La<sub>4</sub>N<sub>3</sub>H<sub>3</sub> [P2/m] / PET-MAD-S 1.6 (machine-learned potential) / compression modulus: 74 GPa
InGa<sub>2</sub>Al<sub>2</sub>Sb<sub>5</sub> [Imm2] / PET-OMAD-S+D3(BJ) (machine-learned potential) / compression modulus: 52 GPa
Be<sub>2</sub>Zn<sub>2</sub>Se<sub>3</sub>Te [Pmm2] / PBE / compression modulus: 61 GPa
NaLiAg6I8 [F-43m] / PET-OMAD-S (machine-learned potential) / compression modulus: 24 GPa
L10 AgPd [P4/mmm] / LDA / compression modulus: 177 GPa
KLuF4 [R-3m] / PBE / compression modulus: 53 GPa
Cd<sub>2</sub>STe [P3m1] / PBE / compression modulus: 42 GPa
Zr2AlAsTe2 [P-4m2] / PBE+D3(BJ) / compression modulus: 95 GPa
Zn2AsBr [R3m] / PET-OMAD-S+D3(BJ) (machine-learned potential) / compression modulus: 40 GPa
CsCl-type nickel monoaluminide / MEAM (force field) / compression modulus: 159 GPa [observed: bulk modulus = 166 GPa]
SrCa<sub>3</sub> [Pm-3m] / MACE-MPA-0 (machine-learned potential) / compression modulus: 16 GPa
Sn<sub>2</sub>Si<sub>4</sub>C<sub>5</sub>Ge [Cm] / PET-OMat-S (machine-learned potential) / compression modulus: 144 GPa
Rb<sub>2</sub>LiFeF<sub>6</sub> [P-3m1] / MACE-MPA-0+D3(BJ) (machine-learned potential) / compression modulus: 24 GPa
L12 Ag<sub>3</sub>Au / PET-OMAD-S (machine-learned potential) / compression modulus: 123 GPa
Cd<sub>8</sub>Se<sub>4</sub>TeS<sub>3</sub> [R3m] / PET-OMAD-S (machine-learned potential) / compression modulus: 53 GPa
NaLiPtH<sub>4</sub> [I-4m2] / PBE / compression modulus: 27 GPa
AlInGa2O6 [R3] / MACE-MPA-0 (machine-learned potential) / compression modulus: 184 GPa
ZnCd<sub>7</sub>S<sub>2</sub>Se<sub>2</sub>Te<sub>4</sub> [Pm] / PET-OMat-S (machine-learned potential) / compression modulus: 41 GPa
Sc<sub>3</sub>Y<sub>2</sub>AlN<sub>6</sub> [C2] / r2SCAN / compression modulus: 173 GPa
LuTlAsCl [R3m] / PBE+D3(BJ) / compression modulus: 24 GPa
WMoSi4 [C2/m] / PET-OMat-S (machine-learned potential) / compression modulus: 209 GPa
Ge<sub>2</sub>PBr [Pmn2<sub>1</sub>] / LDA / compression modulus: 33 GPa
TiNbSi<sub>4</sub> [F222] / PET-OMAD-S (machine-learned potential) / compression modulus: 149 GPa
Ga<sub>3</sub>Al<sub>2</sub>InN<sub>6</sub> [P31m] / r2SCAN+rVV10 / compression modulus: 194 GPa
SnSiC<sub>2</sub> [R3m] / PBE / compression modulus: 159 GPa
Cd<sub>4</sub>HgS<sub>5</sub> [I-4m2] / Stillinger-Weber (force field) / compression modulus: 62 GPa
MgZnCd<sub>2</sub>O<sub>4</sub> [Amm2] / SevenNet-l3i5 (machine-learned potential) / compression modulus: 107 GPa
RuNiGe<sub>2</sub> [P4/mmm] / PBEsol / compression modulus: 193 GPa
Ca<sub>3</sub>La<sub>3</sub>Pb<sub>2</sub> [R-3m] / PBEsol / compression modulus: 36 GPa
Al<sub>3</sub>InAs<sub>2</sub>Sb<sub>2</sub> [Fmm2] / PET-OMAD-S+D3(BJ) (machine-learned potential) / compression modulus: 59 GPa
MnNiTe<sub>2</sub> [R-3m] / PET-OMat-S (machine-learned potential) / compression modulus: 54 GPa
InVC<sub>2</sub> [R3m] / PBEsol / compression modulus: 148 GPa